First-principles data

Calculations on a surface Co atom (bonded to 9 Co, and to Cl of the adsorbate; 0.1 Å above the adsorbate-free surface's top heavy atom; one of 4 alike) beside intact adsorbed HfCp2Cl2 on adsorbate-free Co (0001) facet (coverage 1.19 per nm²) with r²SCAN+rVV10 yield a shortest bond length Co-Co of 2.42 Å, a longest bond length Co-Co of 2.54 Å and a bond length Co-Cl (to the adsorbate) of 2.46 Å.